Computed values

Crystal	Symmetry	Theory	Bulk modulus [GPa]
ordered Sr2AsBr0.5I0.5	R-3m	PET-OMat-S (machine-learned potential)	25
ordered Mg$_{0.25}$Cd$_{0.75}$S$_{0.25}$Te$_{0.75}$	Amm2, No. 38	PET-OMat-S (machine-learned potential)	38
scheelite-type KTcO$_{4}$	I4$_{1}$/a, No. 88	PET-OMAD-S (machine-learned potential)	22
ordered Hg$_{0.25}$Zn$_{0.75}$Se$_{0.25}$S$_{0.75}$	Pmm2, No. 25	PET-OMat-S (machine-learned potential)	60
RhNiCuAl3	Amm2	MACE-MPA-0 (machine-learned potential)	147
NaLi$_{5}$TePo$_{2}$	Imm2, No. 44	PET-MAD-S 1.6 (machine-learned potential)	24
YLiSe2	P-3m1	GGA-PBEsol	42
Sc$_{2}$Ag$_{3}$	I4/mmm, No. 139	GAM	70
ordered Cs$_{0.5}$Rb$_{0.25}$K$_{0.25}$F	P2/m, No. 10	GGA-PBEsol	27
ordered Mg$_{0.25}$Hg$_{0.25}$Zn$_{0.5}$Te	I-42m, No. 121	HSE	43
TiAg$_{2}$	P4/nmm, No. 129	HSE	98
Y2PdN2	I4/mmm	GGA-PBEsol	156
TiSiC$_{2}$	P-4m2, No. 115	GGA-PBEsol	190
Sc$_{6}$ZnHg$_{2}$Al$_{3}$	Cmmm, No. 65	GGA-PBEsol	84
ZnIn$_{2}$Se$_{4}$	P-42m, No. 111	vdW-DF3-opt1	40
ZnHfN$_{2}$	I4$_{1}$/amd, No. 141	PET-OMAD-S (machine-learned potential)	210